Calculated properties

When MgTaCu$_{4}$ [No. 216] is calculated with SevenNet-l3i5 (machine-learned potential), the formation energy from the elements is 0.04 eV atom⁻¹.

When Pd$_{5}$AgS [No. 123] is calculated with GGA-PBEsol, the formation energy from the elements is -0.16 eV atom⁻¹.

When B3AlP2As2 [R3m] is calculated with r²SCAN, the formation energy from the elements is -0.14 eV atom⁻¹.

We ran vdW-DF3-opt2 on SbBiTeSe2 [Cm] (remark: doubtful: it includes the strain energy of another functional's geometry) and found that its formation energy from the elements is -0.24 eV atom⁻¹.

When V$_{6}$Mo$_{3}$MnCr$_{2}$ [No. 65] is calculated with r²SCAN, the formation energy from the elements is -0.04 eV atom⁻¹.

We ran MS-PBEl on AlLaSn [No. 139] (remark: doubtful: it includes the strain energy of another functional's geometry) and found that its formation energy from the elements is -0.61 eV atom⁻¹.

When Rh$_{2}$PdAuNi$_{4}$Ge$_{4}$ [No. 107] is calculated with SOGGA, the formation energy from the elements is -0.44 eV atom⁻¹.

When La$_{2}$CrNiO$_{6}$ [No. 148] is calculated with GGA-PBEsol, the formation energy from the elements is -2.54 eV atom⁻¹.

We ran r²SCAN on Zr$_{2}$Pt$_{2}$GaSb [No. 122] and found that its formation energy from the elements is -1.15 eV atom⁻¹.

When Cs$_{4}$Mg$_{2}$Cd$_{2}$As$_{3}$P [No. 42] is calculated with HSE, the formation energy from the elements is -0.61 eV atom⁻¹.

We ran HSE on Be$_{4}$TeO$_{3}$ [No. 215] (remark: doubtful: it includes the strain energy of another functional's geometry) and found that its formation energy from the elements is -1.47 eV atom⁻¹.

We ran DFT-LDA on Sc$_{2}$InS [No. 160] and found that its formation energy from the elements is -1.31 eV atom⁻¹.